DFT results

SevenNet-l3i5 (machine-learned potential) predicts that NiTi₂O₅ (Cmcm, No. 63) has a lowest optical phonon frequency at Γ (imaginary shown as negative) of 92.38 cm-1.
MS-PBEl gives TiV₂MoN₄ (P3m1, No. 156) a density of states N(E) averaged over approximately E_F ± 0.4 eV of 0.390 states/eV per atom.
r2SCAN meta-GGA gives La₃Zn₂Al (P4/mmm, No. 123) a lattice parameter along the a axis of 3.730 Å, a c-axis lattice parameter of 11.59 Å, a density ρ of 5.919 g/cm³, an avg. NN distance r_NN of 3.258 Å and a min. internuclear distance of 3.233 Å.
r²SCAN+D3(BJ)-ATM gives platinum incorporated on the magnesium sublattice in rocksaline MgMoN₂ (1/8 substitution) a ΔE_sub of 6.74 eV.
r²SCAN+D3(BJ) gives Zr₂Pt₄S₆AsSe₅ (Cm, No. 8) (two solute atoms far from each other) (remark: doubtful: the result may have an error that comes from the set-up or the analysis) an E(pair) − E(isolated defects) of 1.526 eV.
WC gives the (11-20) face of YPtP (P-6m2, No. 187) (8.2-Å-thick slab) a computed bandgap energy of 0.00 eV.
r²SCAN+SOC predicts that the (100) face of CaScPt₂Al (I-4m2, No. 119) (8.3-Å-thick slab) has a density of states N(E) averaged over approximately E_F ± 0.2 eV of 0.561 states/eV per atom.
HSE06 hybrid DFT predicts that the (110) face of NiFe (I4₁/amd, No. 141) (9.9-Å-thick slab) (remark: doubtful: it includes the strain energy of another functional's geometry) has an E_surf of 2.02 J m-2.
PBEsol+DMFT gives diiron carbide (Pbcm, No. 57) a largest local d moment surviving at long times in the paramagnet of 1.516 Bohr magnetons, a largest instantaneous d-electron local moment of 2.226 Bohr magnetons and a quasiparticle mass renormalisation of 2.665.
r²SCAN+SOC gives the (110) face of Ca₂Pd₂Au₃ (C2/m, No. 12) (12.0-Å-thick slab) a density of states N(E) averaged over approximately E_F ± 0.2 eV of 0.320 states/eV per atom.
DFT (PBEsol) predicts that the (100) face of Mn₂AlSi (I4/mmm, No. 139) (3.7-Å-thick slab) has a maximum atom-resolved spin moment of 2.587 Bohr magnetons.
BEEF-vdW predicts that the (010) face of PtSbSe (Pmn2₁, No. 31) (5.2-Å-thick slab) (remark: doubtful: it includes the strain energy of another functional's geometry) has an E_surf of 1.21 J m-2.
r2SCAN meta-GGA gives the (100) surface of FeAuZn (P4/nmm) (11.8 Å film) a magnetization M of 0.92 μB per atom.
DFT (PBEsol) gives the (110) surface of Mo5Ag (C2/m) (7.7 Å film) an E_surf of 2.81 J m-2.
HSE06 hybrid DFT predicts that InAl₂NP₂ (I-4m2, No. 119) has a lattice parameter along the a axis of 3.736 Å, a c-axis lattice parameter of 15.25 Å, a density ρ of 3.820 g/cm³, an avg. NN distance r_NN of 2.204 Å and a min. internuclear distance of 2.033 Å.
HISS gives the (100) face of TlSe-type In₀.₅Ga₀.₅Te (I4/mcm, No. 140) (16.5-Å-thick slab) a computed E_g (direct) of 0.604 eV.
DFT (PBEsol) gives La₂Ni₇ (R-3m, No. 166) an enthalpy of formation of -0.31 eV/atom. When La2Ni7 (P63/mmc) is measured, the formation enthalpy is -216 kJ/mol.
MS-B86bl gives the (110) face of Ca₂GaSi (Amm2, No. 38) (8.9-Å-thick slab) (remark: doubtful: it includes the strain energy of another functional's geometry) an E_surf of 0.78 J m-2.
BLYP predicts that a neutral B vacancy in BaIr2B2 (I4/mmm) (25-atom cell) has a density of states N(E) averaged over approximately E_F ± 0.4 eV of 0.389 states/eV per atom.
SG4 gives Sc₂Se₂Te (Immm, No. 71) a VRH shear modulus G of 30.19 GPa, an isotropic Young's modulus in the Voigt–Reuss–Hill (VRH) scheme of 73.96 GPa, a VRH Poisson's ratio of 0.225, a polycrystalline P-wave velocity of 4.181 km s⁻¹, a polycrystalline transverse sound velocity of 2.491 km s⁻¹ and a θ_D from elastic constants of 278.4 K.
HSE06 hybrid DFT gives the (100) face of BaAg₂SiSe₂Te₂ (C2, No. 5) (11.0-Å-thick slab) an avg. NN distance r_NN of 2.575 Å, a film thickness (nucleus to nucleus) of 10.85 Å and a min. internuclear distance of 2.264 Å.
r²SCAN+D3(BJ) gives a neutral potassium-site vacancy in potassium aurate (Cmcm, No. 63) (supercell of 48 atoms) a total spin magnetic moment of the cell of 1 Bohr magnetons and a maximum atom-resolved spin moment of 0.043 Bohr magnetons.
DFT (PBEsol) gives Pt₂Co₄Ni₃IrAl₁₀ (Cm, No. 8) a magnetization M of 0.10 μB per atom.
r2SCAN meta-GGA predicts that the (111) face of Ti₂Co₆B (Fm-3m, No. 225) (4.2-Å-thick slab) (remark: doubtful) has a magnetization M of 0.65 μB per atom.